Calculated properties

PBEsol ΔSCF on r2SCAN+rVV10 geometries run on clean Cu(111), surface Cu atom (bonded to 9 Cu, and to Ti of the adsorbate; level with the adsorbate-free surface's top heavy atom) beside intact adsorbed Ti(OMe)4, coverage 1.14 per nm² (remark: its lab check passed, but had no case like this) finished: Cu 2p3/2 BE (vs. EF, one-point calibration to experiment) = 932.60 eV, ΔEB(Cu 2p3/2) relative to the substrate line = -0.21 eV
DFT (r2SCAN) run on α-Al2O3 (R-3c), La on Al's site next to interstitial H, charge +1 (remark: such values missed their lab check) finished: O 1s EB(defective) − EB(pristine) in the initial-state picture for an atom 4.5 Å from the defect centre = 0.57 eV
HSE06 on r2SCAN geometries run on amorphous oxide with a metal composition of In:Ga:Zn = 1:4:1, O atom (bonded to 1 In and 2 Ga; 3.38 Å from the defect) at an O vacancy (charge +2; the missing O was bonded to 3 Ga; nearest metals Ga at 1.7 Å, Ga at 2.3 Å, Ga at 2.3 Å, Ga at 3.4 Å and Ga at 3.6 Å) (remark: such values missed their lab check; a learned potential made the glass; the sign means little, as η is near 1) finished: C_Q(¹⁷O) = -3.19 MHz
ωB97M-V//ωB97X-D3(BJ) run on gas-phase dissociation ScCp2(SH)⁺ → ScCp(SH)⁺ + Cp (remark: not checked against measurements) finished: reaction energy for dissociation at 0 K = 2.38 eV